Computed values

Sr2CuO2ClI in I4mm by SevenNet-l3i5 (machine-learned potential) -> lowest zone-center optical phonon frequency (negative if imaginary) 52.11 cm-1
Y2ZrAs3 in I4/mmm by PET-OMAD-S (machine-learned potential) -> E_form -1.44 eV atom⁻¹
Mg2LaPt2 (100) in I4/mmm, 6.1 Å slab by N12 -> calculated VBM–CBM gap 0.00 eV
TaRhCu4 in F-43m by rMS-RPBEl -> DOS near EF (about ±0.4 eV) 0.408 states/eV per atom
MoRu5Co in P3m1, substitutional Cu impurity at the Ru site (site 4 of 10), 10% Cu substitution by optB88-vdW -> DOS near EF (about ±0.4 eV) 1.022 states/eV per atom, spin polarization around the Fermi energy -0.45 %, net spin magnetization integrated over the cell 0.962 Bohr magnetons, maximum atom-resolved spin moment 0.885 Bohr magnetons
VNi5P in P4/mmm by HSE06 hybrid DFT -> calculated VBM–CBM gap 0.00 eV
In2TeS in Pmn2_1 by PBE0-1/3 -> calculated VBM–CBM gap 2.18 eV
CaMg2AsSb in P3m1, neutral Mg antisite on the Ca site, 45-atom host supercell, chemical potentials taken from the elemental phases by rMS-RPBEl -> formation energy 1.87 eV
LaRhAsO in P4/nmm by PBEsol+DMFT -> maximum dynamically screened moment of a d shell in the paramagnetic state 0.138 Bohr magnetons, instantaneous d-shell moment (maximum over sites) 1.206 Bohr magnetons
Sc2Pt4AlSi (010) in Amm2, 8.8 Å slab by optB88-vdW -> DOS near EF (about ±0.2 eV) 0.448 states/eV per atom
Au2CuAg5 in I4/mmm by EAM (force field) -> V/N 16.3 A^3/atom
SrHg3 in P63/mmc, Ba substituting for Sr, 1 in 6 by DFT (PBEsol) -> substitutional energy 0.02 eV
Zr4FeAg in P4/mcc by DFT (PBEsol) -> V/N 19.3 A^3/atom
Sc6Bi2Se11S in Pm by r2SCAN meta-GGA -> average nearest-neighbor distance around S (CN = 3) 2.573 Å, average nearest-neighbor distance around Se (CN = 3) 2.753 Å
HfSn3S6Se2 in C2/m, substitutional As impurity at the S site (next to 3 Sn), on 1 of 12 sublattice sites by HSE06 hybrid DFT -> calculated largest eigenvalue gap in the neighborhood of the Fermi level 0.448 eV, calculated E_gap (HOMO-LUMO) 0.448 eV, net spin magnetization integrated over the cell 1 Bohr magnetons, maximum atom-resolved spin moment 0.400 Bohr magnetons
PtAg4 in I4/m by HSE06 hybrid DFT -> E_form -0.02 eV atom⁻¹